gallium nitride, Al atom occupying a Ga lattice site adjacent to a Li atom occupying a Ga lattice site (Al$_\text{Ga}$–Li$_\text{Ga}$), charge -1, spin 1/2, about C1 symmetry, nucleus: Li with 3 N at 1.96 to 1.98 Å, part of the defect, 2.45 Å from the atom with the most spin | DD-PBE0 on HSE06 geometries | isotropic ⁷Li hyperfine coupling a: -6.30 MHz | axial ⁷Li hyperfine coupling b (A∥ = a + 2b): 2.31 MHz | quadrupole coupling eQVzz/h of ⁷Li: -0.39 MHz | net spin on the atom (in its Voronoi cell): 0.017 electrons
aluminum nitride, Hf atom occupying an Al lattice site adjacent to a Li atom occupying an Al lattice site (Hf$_\text{Al}$–Li$_\text{Al}$), charge +1, spin 1, about Cs symmetry, nucleus: Li with 4 N at 1.93 to 2.14 Å, part of the defect, 2.14 Å from the atom with the most spin | DFT-HSE06 | isotropic ⁷Li hyperfine coupling a: 6.61 MHz | axial ⁷Li hyperfine coupling b (A∥ = a + 2b): -1.99 MHz | quadrupole coupling eQVzz/h of ⁷Li: 0.28 MHz | field-gradient asymmetry η: 0.68 | net spin on the atom (in its Voronoi cell): 0.088 electrons | net s spin on the atom (in its PAW sphere): 0.001 electrons
alpha-quartz SiO2 (P3221), C on O's site next to interstitial Li, charge 0, spin 1/2, about C1 symmetry, nucleus: Li with 4 O at 1.74 to 2.16 Å, part of the defect, 4.69 Å from the atom with the most spin | DFT-HSE06 | isotropic ⁷Li hyperfine coupling a: -0.06 MHz | axial ⁷Li hyperfine coupling b (A∥ = a + 2b): 0.27 MHz | quadrupole coupling eQVzz/h of ⁷Li: 0.29 MHz | field-gradient asymmetry η: 0.58 | net spin on the atom (in its Voronoi cell): 0.000 electrons
magnesium oxide, Li atom occupying a Mg lattice site adjacent to a N atom occupying an O lattice site (Li$_\text{Mg}$–N$_\text{O}$), charge +3, spin 1/2, about Cs symmetry, nucleus: Li with 3 O at 1.84 to 1.85 Å, 1 N at 1.86 Å and 3 Mg at 2.45 Å, part of the defect, 1.86 Å from the atom with the most spin | r2SCAN on HSE06 geometries | isotropic ⁷Li hyperfine coupling a: 30.1 MHz | axial ⁷Li hyperfine coupling b (A∥ = a + 2b): 4.93 MHz | quadrupole coupling eQVzz/h of ⁷Li: -0.36 MHz | net spin on the atom (in its Voronoi cell): 0.030 electrons
β-gallium oxide, Fe atom occupying a Ga lattice site adjacent to a Li atom occupying a Ga lattice site (Fe$_\text{Ga}$–Li$_\text{Ga}$), charge 0, spin 5/2, on the Ga site with 4 O at a mean 1.84 Å and the Ga site with 6 O at a mean 2.00 Å, about C1 symmetry, nucleus: Li with 4 O at 1.81 to 2.00 Å, part of the defect, 3.27 Å from the atom with the most spin | r2SCAN on HSE06 geometries | isotropic ⁷Li hyperfine coupling a: -0.41 MHz | axial ⁷Li hyperfine coupling b (A∥ = a + 2b): -0.60 MHz | quadrupole coupling eQVzz/h of ⁷Li: 0.16 MHz | net spin on the atom (in its Voronoi cell): 0.000 electrons